Crystal	System	Theory	Remark	Gain in potential energy (at 202.9 fs) [eV]	Gain in potential energy (at 496.9 fs) [eV]
Si(100)-(2×1):Cl with one Cl per dimer Si atom	one impact of a neutral 25 eV Ne atom, incident along the surface normal, aim point 0.1 Å from the topmost Si, trajectory 0.75 Å from Cl (1.9 Å above the top) and 0.10 Å from a top Si, T = 0 K, depth measured down from the topmost host atom (negative above)	r2SCAN molecular dynamics	one trajectory, not a mean	14.47	11.01